* Mn2Fe3Al4 in I4/mmm: DFT (r2SCAN) direction-averaged CLTE at 300 K (full QHA with r2SCAN) 12.2 10⁻⁶/K, absolute ratio of negative- to positive-Grüneisen mode contributions to thermal expansion at 300 K, calculated with r²SCAN 0.00 %, mean linear CTE mismatch with 21 × 10⁻⁶/K at 300 K (r2SCAN) 9.4 10⁻⁶/K
* BaTi2O5 in C2: DFT (r2SCAN) direction-averaged CLTE at 300 K (full QHA with r2SCAN) 10.7 10⁻⁶/K, absolute ratio of negative- to positive-Grüneisen mode contributions to thermal expansion at 300 K, calculated with r²SCAN 1 %